First-principles data

| compound | symmetry | system | functional | remark | result |
|---|---|---|---|---|---|
| MoO2F2 on the (321) surface of molybdenum | - | - | optB88-vdW//rev-vdW-DF2 | the same calculation in rev-vdW-DF2 missed its lab check on binding energies; some starts fell apart, so it may be short-lived | free energy of adsorption with harmonic vibrational contributions at 200 °C and 10 Pa -3.74 eV; free energy of adsorption with harmonic vibrational contributions at 300 °C and 10 Pa -3.44 eV; free energy of adsorption with harmonic vibrational contributions at 400 °C and 10 Pa -3.16 eV |
| Sc-doped, O-deficient tetragonal Hf0.25Zr0.75O2 (P42/nmc) with Sc on 6.25% of cation sites and compensating vacancies on 1.56% of O sites | - | unstressed, disorder represented by a single Zr23Hf7Sc2O63 quasirandom cell | r2SCAN | the same calculation in r2SCAN+rVV10 missed its lab check | direction-averaged clamped-strain static permittivity 54.9; minimum principal value of the static relative permittivity tensor at fixed strain 19.1; intermediate principal component of the static permittivity tensor (clamped) 71.5; maximum principal static dielectric constant, strain-clamped 74.0 |
| V2N | P-31m | dissolved Cu, rich limits set by the pure elements or spontaneous vacancies, ignoring other compounds | optB86b-vdW on r2SCAN geometries | not checked against measurements | equilibrium activation energy for diffusion by the interstitial mechanism, relative to its most stable site (V-rich limit) 3.04 eV; equilibrium activation energy for diffusion by the interstitial mechanism, relative to its most stable site (N-rich limit) 4.68 eV |
| sublimation 1/4 Zn4(dmae)4(Et)4(s) → ZnC6H15NO(g) | - | molecular crystal, sp. gr. P21/c, Z_prim = 4, one ordered configuration of the disordered crystal | rev-vdW-DF2 | this method missed its lab check on differences between like compounds; this functional's sublimation energies depend on the pseudopotentials | sublimation energy at 0 K without ZPE 128.3 kJ mol⁻¹; enthalpy of sublimation at 298 K, estimated as the static sublimation energy minus 2RT 123.4 kJ mol⁻¹ |